Computed values

formula; space group; system; theory; remark; result
the gas-phase dissociation IrH2F → IrH2 + F; -; -; CCSD(T)//ωB97X-D3(BJ); not checked against measurements; bond dissociation energy at 0 K 4.01 eV
clean (0001) surface of ruthenium; -; "surface Ru atom (bonded to 9 Ru, and to C of the adsorbate; level with the adsorbate-free surface's top heavy atom; one of 3 alike) beside the adsorbed product of the step OMe* → O* + CH3* (earlier: OMe is adsorbed alone), at a coverage of 0.99/nm²"; r2SCAN+rVV10; the product may have lower forms; "shortest bond length Ru-Ru 2.59 Å; longest bond length Ru-Ru 2.75 Å; bond length Ru-C (to the adsorbate) 2.28 Å"
interstitial H in amorphous InGaZnO4 of low density (4.75 g/cm³); -; mean over sites; HISS + transition-state theory with r2SCAN prefactors; "a learned potential made the glass; not checked against measurements; in r2SCAN it would probably ionise first at some sites; a larger cell would probably lower r2SCAN's barrier at some sites"; "log10 of the lowest-barrier hop's rate per second (charge -1, from H on metal to a hydroxyl, at 100 °C) -4.8; log10 of the lowest-barrier hop's rate per second (charge -1, from H on metal to a hydroxyl, at 250 °C) 0.4; log10 of the lowest-barrier hop's rate per second (charge -1, from H on metal to a hydroxyl, at 400 °C) 3.3"
reaction of adsorbed MoO2Cl2 with adsorbed H to give adsorbed MoO2Cl and adsorbed HCl on Mo(321) pre-covered with 10.8 H atoms per nm²; -; in-plane cell area 1.11 nm²; rev-vdW-DF2; "this method missed its lab check on clean surfaces' barriers; the layer rearranges into a higher form than its reference, and a lower one may exist; only an estimate, as no saddle converged; the clean surface's value is doubtful"; energy of the transition state less that on the clean surface, both relative to the gas 1.42 eV
H-terminated Ge(111); -; "reaction Ge2H6(g) + H* → GeH3* + GeH4(g) (exchange with a surface group; the molecule's Ge atom gives one of its own H atoms to the leaving group, and takes the surface's) at a surface Ge atom, A = 1.25 nm² per surface cell"; RPBE//r2SCAN+rVV10; not checked against measurements; "adsorption energy before reaction (negative if bound) 0.18 eV; reaction energy (from the separated reactants to the separated products) -0.08 eV; reaction energy (from the separated reactants to the adsorbed products, before desorption) 0.04 eV; desorption energy of the gaseous product -0.12 eV"
single Ir adatom on the fcc Ir (331) surface; -; unreconstructed; r2SCAN; "not checked against measurements; may include the magnetism of the slab's underside; uses lower magnetic states in which it wasn't relaxed"; "Vineyard attempt frequency (along [-110]) 1.0 THz; magnitude of the saddle's imaginary frequency (along [-110]) 2.0 THz"
gaseous SrBr2⁺; -; doublet, cation of: strontium dibromide; ωB97X-D3(BJ); -; "Hirshfeld charge on the Sr atom 1.16 e; Hirshfeld charge on each Br atom -0.08 e; Hirshfeld spin population on the Sr atom 0.01; Hirshfeld spin population on each Br atom 0.49"
CH2C* ⟶ CHC* + H* at the Si-terminated (011) facet of PtSi (lattice constants b < a < c); -; -; harmonic transition-state theory on r2SCAN+rVV10//rev-vdW-DF2; the same calculation in rev-vdW-DF2 missed its lab check on barriers; log10 of the backward rate constant in s⁻¹ (300 °C, per site at unit coverages) 3.0
gas-phase ion-pair formation e⁻ + Rh(allyl)(CO)2 → Rh(allyl)(CO)⁻ + CO⁺ + e⁻; -; -; r2SCAN-D4//ωB97X-D3(BJ); not checked against measurements; thermochemical threshold energy at 0 K 14.97 eV
cubic Sc2O3; -; Ti_{Sc} center, Wyckoff site 8a, coordination number 6 with O ligands, mean distance 2.12 Å, optimal growth conditions for this dopant, elemental-referenced chemical potentials -1.58 eV (Ti) and -3.3 eV (Sc); r2SCAN with HSE06 band edges; not checked against measurements; "formation energy with Fermi level at valence band top (charge +1) -3.78 eV; formation energy with Fermi level at valence band top (charge 0) 0.17 eV; formation energy with Fermi level at valence band top (charge -1) 5.38 eV; formation energy with Fermi level in mid gap -0.93 eV"
wurtzite Al0.75Sc0.25N with Ga on 16.7% of the cation sites; -; (0001) film at +2% biaxial strain, one quasi-random Al28Sc12Ga8N48 cell, uniform polarization reversal through the layered hexagonal structure; r2SCAN+rVV10; "this method missed its lab check; real films switch at far lower fields"; "intrinsic coercive field from the path's steepest slope (forward) 21.2 MV/cm; intrinsic coercive field from the path's steepest slope (backward) 20.8 MV/cm"
reactant complex of the gas-phase reaction Si(CH3)2(N(CH3)2)2 + B(OH)(OSiH3)2 → Si(CH3)2(N(CH3)2)(OB(OSiH3)2) + HN(CH3)2; -; "singlet; second reactant: a molecular model of boron's hydroxyl; surface modeled: silica"; ωB97X-D3(BJ); -; "entropy at 298 K and 1 bar relative to the separated reactants -179.9 J/(mol K); total Hirshfeld charge on the first reactant's atoms 0.14 e"
a-In–Ga–Zn–O with cation ratio In:Ga:Zn = 1:3:6; -; "O atom (bonded to 1 Ga and 2 Zn; 3.12 Å from the defect) at an O vacancy holding one H (charge -1; as H on metal; the missing O was bonded to 1 Ga and 3 Zn; nearest metals Zn at 1.4 Å, Zn at 1.4 Å, Zn at 1.6 Å, Zn at 3.4 Å and Zn at 3.4 Å)"; LAK on r2SCAN geometries; "such values missed their lab check; a learned potential made the glass; metals trap two of the electrons, and in HSE06 such forms are almost never as stable as charge +1"; quadrupole coupling C_Q of ¹⁷O 4.52 MHz
C; Fd-3m; As on C's site next to interstitial H, in its lowest form at each charge; r2SCAN; the pair may not be bound; "relaxation volume (charge +1, Fermi level at the valence band top) 16.2 Å³; relaxation volume (charge +1, Fermi level at the conduction band bottom) 17.0 Å³; slope of the formation energy with tensile biaxial strain in the (001) plane (charge +1, Fermi level at the valence band top, minimum over orientations) -847 meV/%; slope of the formation energy with tensile biaxial strain in the (001) plane (charge +1, Fermi level at the valence band top, maximum over orientations) -743 meV/%; slope of the formation energy with tensile strain under uniaxial stress along [110] (charge +1, Fermi level at the valence band top, minimum over orientations) -531 meV/%; slope of the formation energy with tensile strain under uniaxial stress along [110] (charge +1, Fermi level at the valence band top, maximum over orientations) -304 meV/%"
bare tungsten(110); -; "bis(cyclopentadienyl)dimethylhafnium adsorbed on a full inhibitor layer of pyridine (bound by pyridine → C5H4N* + ½ H2; 4.7 per nm²), less one molecule per cell,, A = 1.48 nm² per cell"; transition-state theory on rev-vdW-DF2//r2SCAN+rVV10; "not checked against measurements; with estimated vibrations"; "Arrhenius activation energy of molecular desorption (250 °C) 0.93 eV; log10 of the rate constant of molecular desorption in s⁻¹ (150 °C) 6.7; log10 of the rate constant of molecular desorption in s⁻¹ (250 °C) 8.9; log10 of the rate constant of molecular desorption in s⁻¹ (350 °C) 10.3"
gas-phase reaction BHCl2 → BHCl + Cl; -; -; a collision-limit estimate on ωB97M-V//PBE0-D3(BJ) with Lindemann falloff; not checked against measurements; log10 of an upper bound on the rate constant in s⁻¹ (300 °C, in 100 Pa of N2) -34.1
strontium-doped HfO2, monoclinic P21/c polymorph, 3.12% cation-site substitution, 1.56% of O sites vacant as compensation; -; +3% biaxial strain relative to the polar phase's (001) plane, lowest-energy orientation for this phase, one Hf31SrO63 SQS cell; r2SCAN; not checked against measurements; "shortest edge of the pseudocubic cell 5.104 Å; middle edge of the pseudocubic cell 5.186 Å; longest edge of the pseudocubic cell 5.417 Å"
amorphous SiO2 with 4.1 OH per nm²; -; "reaction O-[C4H12NSi]* + HfCp(OMe)3 → O-Hf(C5H5)(OMe)2* + [C4H12NSi]OMe (HfCp(OMe)3 = (cyclopentadienyl)trimethoxohafnium) at a full inhibitor layer of bis(dimethylamino)dimethylsilane (bound by SiMe2(NMe2)2 + H* → SiC4H12N* + C2H7N; 2.1 per nm²), less one molecule per cell,, 1.45 nm² cell, gas at 10 Pa"; transition-state theory on rev-vdW-DF2//r2SCAN+rVV10; "not checked against measurements; from a constrained structure, not a true saddle; one patch of a glass that a learned potential made; the reference layer relaxed to a lower form; the slab has a lower form; with estimated vibrations"; "log10 of the net rate per site in s⁻¹, ignoring competing reactions (150 °C) -16.4; log10 of the net rate per site in s⁻¹, ignoring competing reactions (250 °C) -14.3; log10 of the net rate per site in s⁻¹, ignoring competing reactions (350 °C) -12.8"
perovskite CaTiO3 with 2 Ga substituting for Ti and 1 O vacancy per 8 formula units; -; lowest-energy configuration found, zero stress, space group Pm, pseudocubic axes a ≤ b ≤ c, single-domain response at 0 K and constant strain; LDA; "the same calculation in r2SCAN+rVV10 missed its lab check; functionals disagree over twofold along one direction; the cell is polar, so this may be a frozen ferroelectric's response; r2SCAN+rVV10 overestimates undoped CaTiO3's permittivity"; "lowest principal static permittivity 60.4; middle principal static permittivity 63.1; highest principal static permittivity 118"
a-In–Ga–Zn–O with cation ratio In:Ga:Zn = 3:2:1; -; "In atom (neighbours O at 2.06, 2.10, 2.13, 2.14 and 2.36 Å; nearest metal In at 3.35 Å; 5.59 Å from the defect) at an O vacancy holding one H (charge 0; as H on metal; the missing O was bonded to 1 In, 1 Ga and 1 Zn; nearest metals Ga at 1.9 Å, In at 2.0 Å, Zn at 2.3 Å, In at 2.8 Å and Ga at 3.0 Å)"; r2SCAN; "not checked against measurements; a learned potential made the glass; it may ionize in a larger cell; this method's Ga and In couplings were 30 to 70% too small in two measured radicals; the isotropic part lacks core polarization; this form is never the stable one in HSE06"; "isotropic ¹¹⁵In hyperfine coupling 116 MHz; principal ¹¹⁵In hyperfine value (smallest in size) 115 MHz; principal ¹¹⁵In hyperfine value (middle in size) 115 MHz; principal ¹¹⁵In hyperfine value (largest in size) 119 MHz"
the gas-phase dissociation InCl(PH3)⁻ → In(PH3)⁻ + Cl; -; -; ωB97M-V//ωB97X-D3(BJ); not checked against measurements; dissociation energy at 0 K 4.63 eV
parallel heterobilayer of SnS2 on GaSe with AbbA CaB stacking; -; stacking order: bottom → top, anions: uppercase, in-plane lattices: strained to match; HSE06 on r2SCAN+rVV10 geometries; not checked against measurements; calculated band gap 1.28 eV
breakdown of adsorbed Al(N(CH3)2)2F into surface-bound Al(N(CH3)2)F and N(CH3)2 fragments on the aluminum-terminated (110) face of Al3Ta; -; -; RPBE//rev-vdW-DF2; -; "activation barrier from the adsorbed reactant 0.99 eV; energy of the transition state relative to the gas-phase reactant -0.66 eV"
the gas-phase dissociative electron attachment e⁻ + Pt(MeCp)Me → Pt(MeCp) + CH3⁻; -; -; B2GP-PLYP-D3(BJ)//ωB97X-D3(BJ); "not checked against measurements; a ground state's spin is unsure"; thermochemical threshold energy at 0 K 2.97 eV